Computed values

Compound	System	Functional	Remark	net number of Ru atoms deposited per unit area per cycle at 100 °C [atoms/nm²]	net number of Ru atoms deposited per unit area per cycle at 200 °C [atoms/nm²]	net number of Ru atoms deposited per unit area per cycle at 300 °C [atoms/nm²]	net number of Ru atoms deposited per unit area per cycle at 400 °C [atoms/nm²]
thermal ALD of ruthenium films on Ru(0001) from the amidinate precursor Ru(Me-amd)2(CO)2 with SiH(CH3)3 as the second reactant	doses: 10 Pa for 2 s then 100 Pa for 10 s, with 5 s purges, Me-amd: N,N'-dimethylacetamidinate	a mean-field microkinetic model on rev-vdW-DF2 (worse than guessing on published processes)	this model missed its lab check; the model has no sink for the precursor's carbon, so any that stays limits growth; no growth of Ru, with solid C favoured; that may be false, as this functional puts deposition too far uphill	0.00	0.00	0.00	0.00